[PBE+D3(BJ)] rhombohedral Al3GaO6 (space group R32) (remark: doubtful: it includes the strain energy of another functional's geometry): energy relative to the R3 order = 9.084 meV/atom